| compound | space group | system | experiment | theory | remark | CBM depth below vacuum [eV] |
|---|---|---|---|---|---|---|
| Al$_2$GaP$_2$As | P3m1 | (11$\bar{2}$0) surface, 5.9 Å thin film | - | SCAN | - | 5.05 |
| MgSn2O3 | Cmc21 | sheet, 1 layer | - | revPBE+D3(BJ) | - | 3.46 |
| Y3AlN4 | R-3m | (11-20) surface, 8.3 Å film | - | r2SCAN | - | 2.10 |
| wurtzite zinc telluride | P6$_3$mc | (10$\bar{1}$0) surface, 7.4 Å thin film | ZnTe (F-43m): electron affinity = 3.5 eV (300 K) | HSE06@PBE | - | 3.04 |
| MgCdS$_2$ | R$\bar{3}$m | (11$\bar{2}$0) surface, 7.6 Å thin film | - | r2SCAN | - | 4.08 |
| BiSbTe$_3$ | - | two-dimensional structure | - | LDA | - | 4.52 |
| wurtzite GaN | P63mc | (11-20) surface, 4.8 Å film | GaN (P63mc): electron affinity = 4.1 eV (n-type) | PBEsol | - | 4.35 |
| B1 aluminium nitride | - | (001) surface, 8.1 Å thin film | AlN (phase not stated): electron affinity = 1.9 eV (clean surface, approximate) | HSE06 | - | 1.30 |
| Sc$_2$GaN$_3$ | Immm | (010) surface, 4.5 Å thin film | - | r2SCAN | - | 2.29 |
| Ga$_2$SeS | - | neutral missing S atom in a sheet, supercell of 32 atoms | - | PBE | - | 4.60 |
| 1T-hafnium(IV) sulfide | P$\bar{3}$m1 | two-dimensional structure, layer count 2 | - | MS2 | - | 5.23 |
| matlockite-type BaFCl | P4/nmm | (100) surface, 11.1 Å thin film | - | LDA | - | 1.46 |
| MgCd$_3$O$_4$ | Amm2 | (010) surface, 8.7 Å thin film | - | PBEsol | - | 5.39 |
| WSSe | R3m | two-dimensional structure, layer count 2 | - | LDA | doubtful | 3.54 |
| SnSSe | I4$_1$md | (110) surface, 10.6 Å thin film | - | PBEsol | - | 5.28 |
| HfZrNi2Sn2 | R3m | (11-20) surface, 4.2 Å film | - | PBE | - | 3.52 |
| CaCdI4 | P2/m | sheet, 3 layers | - | PBE+D3 | - | 3.89 |
| brookite titanium(IV) oxide | - | (010) surface, 13.8 Å thin film | TiO2 (phase not stated): electron affinity = 3.9 eV | PBEsol | - | 5.48 |
| Al$_4$P$_3$As | R3m | (11$\bar{2}$0) surface, 9.8 Å thin film | - | PBEsol | - | 4.77 |
| Ge2N2O | Cmc21 | (010) surface, 11.7 Å film | - | MS2 | - | 4.83 |
| InGaSSe | R3m | two-dimensional structure, layer count 3 | - | LDA | doubtful | 4.19 |
| Te$_2$Se | C2 | (100) surface, 7.2 Å thin film | - | PBEsol | - | 4.06 |
| TiPt2TeSSe4 | - | free-standing 2D crystal | - | PBE | - | 4.61 |
| CuPt-ordered InGaP$_2$ | R3m | (11$\bar{2}$0) surface, 6.0 Å thin film | - | PBE0@PBE | - | 4.20 |